Calculated properties

[RPBE//rev-vdW-DF2] *IrF₄ → *IrF₃ + *F over Ir(100) (remark: this method puts whole depositions too far uphill): reaction energy with each species adsorbed separately = -0.85 eV
[binary-encounter-Bethe (BEB) theory on G0W0 levels//ωB97X-D3(BJ)] gaseous PbF, name: lead monofluoride (remark: not checked against measurements; too low, as an outer core shell is left out): kiz (Maxwellian, Te = 2 eV) = 7.8e-16 m³/s, kiz (Maxwellian, Te = 3 eV) = 3.5e-15 m³/s, kiz (Maxwellian, Te = 5 eV) = 1.4e-14 m³/s, kiz (Maxwellian, Te = 10 eV) = 5.3e-14 m³/s
[r2SCAN+rVV10//rev-vdW-DF2] HCHO* → HCO* + H* on Ru(0001) precovered with 1.3 dmbd nm⁻², 1.59 nm² cell, dmbd: 2,3-dimethylbutadiene (remark: the same calculation in rev-vdW-DF2 missed its lab check on clean surfaces' barriers; an adsorbed state may be short-lived): Ea of the reverse step, with the products adsorbed apart as the reference = 0.44 eV
[PW6B95-D3(BJ)//ωB97X-D3(BJ)] gas-phase abstraction Ru(CH3)Cp(CO)2 + O → Ru(CH2)Cp(CO)2 + OH (remark: the same calculation in ωB97M-V missed its lab check on activation energies; one step's saddle wasn't found in DFT): relative enthalpy of the triplet transition state for step 1 of 2 at 298 K (separated reactants = 0) = -17.0 kJ/mol
[PBE0-D3(BJ) on r2SCAN+rVV10 geometries] phosphosilicate glass (PSG) with P:Si = 1:8 (Si₃₂P₄O₇₄ model), reaction P-O + HBr → P-Br + H-O of one molecule with one P-O bond, P–O scission at a site chosen as representative, 1.55 Å bond, target P bound to 4 O, leaving-group O shared by 1 P and 1 Si with a bridging angle of 152° (remark: not checked against measurements; the glass is a bond-switching model): energy of the pre-reaction complex relative to the gas-phase molecule and the bare glass = -0.04 eV
[BEEF-vdW on rev-vdW-DF2 geometries] clean β-Ga₂O₃ (010) surface, ordered monolayer of the alcohol C10H5F17O (R-OH → RO* + H*, R = 1H,1H,2H,2H-perfluorodecyl, H* on a surface anion), grafting density 2.91 molecules/nm², 2 per simulation cell (remark: this kind of calculation missed its lab check; such changes were mostly too negative): work function shift relative to the uncoated surface, from the vacuum potential step in the absence of band bending = -0.12 eV
[PBE0-D3(BJ)/SMD//B3LYP-D4 with 12 explicit outer waters] aqueous half-reaction [MoO₃Cl₂(H₂O)]²⁻ + H⁺ + e⁻ ⇌ [MoOCl₂(OH)₃]²⁻ (remark: the method's mean absolute error on like measurements is 0.19 V): standard electrode potential vs SHE = 0.08 V
[r2SCAN on r2SCAN+rVV10 geometries] clean (110) surface of tungsten, reacted SiH2 (split into Si (on W) and 2 × H (on W)), coverage = 0.88/nm2 (remark: other products may be lower): WF after adsorption = 4.92 eV
[RPBE-D3//r2SCAN+rVV10] trisilylamine adsorbed on hydroxylated monoclinic HfO2(001), with 7.6 bridging OH per nm², 0.95 intact molecules per nm² (remark: not checked against measurements): ΔE_ads (negative means binding) = -0.55 eV
[rev-vdW-DF2] the reaction Co(Me-amd)2* → Co(Me-amd)* + Me-amd* on Si-terminated CoSi2(111) precovered with 5.4 CH3 per nm², 1.49 nm² cell, Me-amd: N,N'-dimethylacetamidinate (remark: this method missed its lab check on clean surfaces' barriers; the surface itself rearranges; an adsorbed state may be short-lived; the barrier may be far too high, as the path may not begin at the reactant's lowest pose; the barrier may be far too high, as the top wasn't joined to the reactant; no saddle, as the path falls straight to the products): energy of the highest point on the proposed path relative to the adsorbed reactant = 0.36 eV
[HISS] P vacancy near the Al₂O₃/In-terminated InP(001) interface, 1.9 Å into the InP from interface 2, the lower cation-terminated (001) face of InP against Al2O3, at a site bonded to 4 In (remark: one site in one model; the defect moves or rebonds away from this site; includes a wider rearrangement of the stack; the same calculation in HSE06 missed its lab check): effective U for charge state +2 = -0.03 eV, effective U for charge state +1 = 0.65 eV, effective U for charge state 0 = 0.12 eV
[r2SCAN+rVV10] pristine Ge(001)(2×1), band of the Si-C stretch of CH3 bonded to Si (mixed with the wag of SiH2 bonded to C and Ge; one mode per cell) at the reacting site after the step SiH3CH3(g) → SiH2CH3* + H* (at the two atoms of one dimer (bare Ge and bare Ge)), lateral cell size 2.6 nm² (remark: the product may have lower forms): avg. bond length (stretching bonds) = 1.870 angstrom, bond-parallel Cartesian force constant k∥ between the two bonded atoms = 14.4 eV/Å², proportion of the band due to the named motion = 79 %
[ωB97M-V//r2SCAN+rVV10] hydroxylated wurtzite-structure ZnO(10-10) slab with 3.0 on-top OH, 3.0 bridging OH and 3.0 H₂O per nm², reaction O-H* + SiCl4 → O-SiCl3* + HCl (first ligand exchange), 1.34 nm² slab cell (remark: r2SCAN+rVV10 missed its lab check on barriers; a barrierless path may exist; a higher saddle may lie on the way; a lower path may exist; a surface atom is also pulled from its site; the path ends above the lowest product, and the step's own rise may be far lower; the saddle covers only part of the step): overall energy barrier including desorption (largest rise from any state to a later one) = 1.96 eV
[a collision-limit estimate on ωB97M-V//PBE0-D3(BJ)] gas-phase reaction Ti(OMe)3(OiPr) → Ti(OMe)3 + OiPr (remark: not checked against measurements; unsure, as CCSD(T) disagrees): common logarithm of an upper bound on the high-pressure-limit rate constant in s⁻¹ at 200 °C = -22.3, common logarithm of an upper bound on the high-pressure-limit rate constant in s⁻¹ at 300 °C = -14.9, common logarithm of an upper bound on the high-pressure-limit rate constant in s⁻¹ at 400 °C = -9.6
[HISS] rutile TiO2 (space group P42/mnm), Rh on Ti's site, net spin 2 μB at charge +1 and 1 μB at charge 0, in a metastable form at charge +1 and 0 (remark: depends on the cell's size; this method missed its lab check): (0/+) CTL above the VBM = 0.97 eV, (0/+) CTL below the CBM = 3.19 eV
[ωB97X-D3(BJ)] TS for the homogeneous vapor-phase exchange of ligands that converts CuI and SiCl₄ into CuCl and SiCl₃I, singlet reaction channel: d(Cu–I) of the breaking bond = 2.36 angstrom, MBO of the breaking Cu–I bond = 1.01, d(Si–Cl) of the breaking bond = 3.04 angstrom, MBO of the breaking Si–Cl bond = 0.15, forming Cu–Cl bond length = 2.07 angstrom, Mayer bond order (MBO) of the Cu–Cl bond being formed = 0.94
[ωB97M-V//PBE0-D3(BJ)] gas-phase reaction ZnCl2(NCMe) → ZnCl2 + MeCN, NCMe: acetonitrile (remark: not checked against measurements): ΔG (298 K, 1 bar) = 26 kJ/mol, ΔG (500 K, 1 bar) = 2 kJ/mol, ΔG (700 K, 1 bar) = -21 kJ/mol
[HSE06 on r2SCAN geometries] amorphous phase of In-Ga-Zn-O with 1:1:2 cation stoichiometry, O atom (bonded to 1 In and 2 Ga; 2.96 Å from the defect) at interstitial H (charge +1; as a hydroxyl; nearest metals Zn at 2.4 Å, Zn at 2.6 Å, Ga at 2.6 Å, In at 2.8 Å and Ga at 2.8 Å) (remark: such values missed their lab check; a learned potential made the glass): ¹⁷O QCC (C_Q) = 5.02 MHz
[LC-ωPBE-D3(BJ)/SMD//B3LYP-D4] Zn(OH)(H₂O)₂-SH + H₂O₂ reaction in water (Zn–S bond oxidation, cluster model of ZnS), multistep oxidation in 1 M etchant with 3 extra explicit solvent waters (remark: this method missed its lab check; the change with temperature is unreliable; the metal has fewer neighbors than in many solids, so may react far more easily than its film; the metal may hold too few waters; ωB97M-V's barriers on metals are below measured ones): log10 of the reaction rate per bond in 1/s from the Eyring equation at 80 °C with 1 M etchant = -11.3
[rev-vdW-DF2//r2SCAN+rVV10] (100) HfF₄ surface, ligand transfer F* + BCl3 → Cl* + BFCl2, which hands Cl to a top Hf atom (originally bonded to 6 F; already with 1 Cl in place of as many F), lateral cell area of 1.52 nm² (remark: r2SCAN+rVV10 missed its lab check on barriers; a more strongly bound state lies off this path; no saddle was found): overall barrier including desorption (largest rise from any state to a later one) = 0.37 eV
[DFT (r2SCAN)] added iridium atom in borosilicate glass with B:Si = 4:15, charge state q = 0, lowest-energy site per supercell, averaged over supercells (remark: the glass is a bond-switching model): net Bader charge of Ir = -0.14 e, net spin moment = 1 μB
[r2SCAN ΔSCF] ZB indium(III) phosphide, Sn-for-In substitution complexed with a C-for-P substitution (SnIn–CP), charge 0, atom: C with 1 Sn at 2.18 Å and 3 In at 2.27 Å, part of the defect (remark: such values missed their lab check; one k-point can split like atoms by about 0.3 eV): C 1s XPS chemical shift vs. C on the P site (q = -1) = 0.65 eV, initial-state term of ΔEB(C 1s) (reference: C on the P site, defect charge -1) = 0.64 eV, core-hole screening contribution to the C 1s binding-energy shift with respect to substitutional C_P with charge -1 = 0.01 eV
[LAK ΔSCF on r2SCAN geometries] TiN(001)–amorphous SiO₂–TiN(001) junction with O added at an areal density of 1.7 nm⁻², Si atom (bonded to 3 O at 1.66 to 1.74 Å and 1 Ti at 2.78 Å; 1.2 Å from the defect's centre; 2.6 Å into the amorphous SiO2 from the electrode's outer plane) at an O vacancy (1.9 Å into the amorphous SiO2 from the electrode's outer plane) in a stack (remark: atoms' shifts narrowly missed their lab check; one small model of the interface; the oxide's binding energies are probably too high): Si 2p CEBE (zero at EF, scale calibrated to one measured line) = 101.71 eV
[r2SCAN+rVV10] layered hexagonal (held flat) AlN with Y on 8.33% of the cation sites, clamped to the wurtzite phase's (0001) plane at +1% biaxial strain, one quasi-random Al44Y4N48 cell (remark: not checked against measurements): cell parameter a = 3.198 angstrom, cell parameter c = 4.460 angstrom
[ωB97X-D3(BJ)] reaction of NbH₂F₃ with H₂ to form NbH₃F₂ and HF in the gas phase: molar reaction entropy ΔrS at T = 298 K and p = 1 bar = 22.5 J/(mol K), ΔZPE_rxn = 8.9 kJ/mol
[LAK on r2SCAN geometries] amorphous indium zinc oxide with an atomic In:Zn ratio of 2:1, O atom (bonded to 4 In; 2.94 Å from the defect) at an O vacancy holding one H (charge +1; as H on metal; the missing O was bonded to 4 In; nearest metals In at 1.9 Å, In at 2.4 Å, In at 2.4 Å, In at 2.8 Å and Zn at 3.5 Å) (remark: such values missed their lab check; a learned potential made the glass): ¹⁷O QCC (C_Q) = 2.46 MHz
[r2SCAN+rVV10] polar Pca2_1 ZrO₂(001) slab between the (0001) faces of two ruthenium electrodes shorted together, 8 cation planes thick, hcp Ru strained to fit the film, abrupt single-domain model, polarization counted from cubic fluorite, polarized from bottom to top, with one O moved from the film's outermost layer into the electrode at the top interface, one per 80 Å², neutral cell (remark: not checked against measurements; the electrode is strained by up to 5.5%): ΔNe (Bader, defect to bottom electrode's own atoms) = 0.06, Bader electron transfer from the defect to the top electrode atoms = -0.26, Bader charge of the shifted O atom = -0.94 e, depth of the moved O beyond the electrode's first metal plane = 0.66 angstrom
[rev-vdW-DF2] dissociation of adsorbed SiH₂I₂ into adsorbed SiHI₂ and H on Co/Si-terminated CoSi(100) at a preadsorbed Si coverage of 13.7 nm⁻², simulation cell of 1.17 nm² in the surface plane (remark: this method missed its lab check on clean surfaces' barriers; it binds differently on the clean surface; the clean surface's value is doubtful): change in apparent activation energy relative to the clean surface, both measured from the gas phase = 1.61 eV
[LAK on r2SCAN geometries] amorphous gallium zinc oxide with an atomic Ga:Zn ratio of 5:1, Zn atom (bonded to 4 O; 3.10 Å from the defect) at an O vacancy with two H 2.7 and 4.2 Å away (charge +2; as one H on metal and a hydroxyl; the missing O was bonded to 3 Ga; the metals nearest to the vacant site are Ga at 2.0 Å, Ga at 2.1 Å, Ga at 2.4 Å, Ga at 2.8 Å and Ga at 3.4 Å) (remark: such values missed their lab check; a learned potential made the glass): ⁶⁷Zn NQCC (C_Q) = -12.2 MHz
[PBEsol on r2SCAN geometries] OsAl (space group Pm-3m, cubic), Ti dissolved, chemical-potential range limited by precipitation of the pure elements or by vacancies forming spontaneously, without other compounds as competing phases (remark: the same calculation in r2SCAN missed its lab check; this route is in doubt): equilibrium activation energy for diffusion by the Os vacancy mechanism, relative to its most stable site (Os-rich limit) = 5.54 eV, Al-rich equilibrium activation enthalpy of diffusion via V_Os, with its most stable site as the zero of energy = 3.44 eV
[r2SCAN+rVV10//rev-vdW-DF2] RuF₅* dissociating into RuF₄* and F* on Ru/Si-terminated RuSi (CsCl type) (110) precovered with 3.1 N(CH₃)₂ per square nanometre, simulation cell of 0.97 nm² in the surface plane (remark: the same calculation in rev-vdW-DF2 missed its lab check on clean surfaces' barriers; an adsorbed state may be short-lived; the saddle has no imaginary mode on a rigid slab): intrinsic activation energy of the surface step, from the adsorbed reactant = 0.11 eV
[rev-vdW-DF2] dissociation of adsorbed SiH₂Cl₂ into SiHCl₂* and H* on Si-terminated NbSi₂(10-12) bearing 7.8 CH₃O per nm², simulation cell of 1.53 nm² in the surface plane (remark: not checked against measurements; the surface itself rearranges; an adsorbed state may be short-lived; it may split as it lands): reaction energy with each species adsorbed separately = 0.72 eV